LDA gives monoclinic Pb₄Sn₄Se₂TeS₅ [#6] (remark: doubtful: it includes the strain energy of another functional's geometry) a mixing enthalpy with respect to R3m Pb₂Sn₂SeTe₃ and R3m Pb₂Sn₂SeS₃ of 13.68 meV per atom.

sX-LDA gives monoclinic Pb₄Sn₄Se₂Te₃S₃ [#6] (remark: doubtful: it includes the strain energy of another functional's geometry) a mixing enthalpy with respect to R3m Pb₂Sn₂SeTe₃ and R3m Pb₂Sn₂SeS₃ of 29.91 meV per atom.

vdW-DF3-opt2 gives Pb2Sn2SeTe2S [Pm] (remark: doubtful: it includes the strain energy of another functional's geometry) a mixing enthalpy with respect to R3m Pb₂Sn₂SeTe₃ and R3m Pb₂Sn₂SeS₃ of 23.77 meV per atom.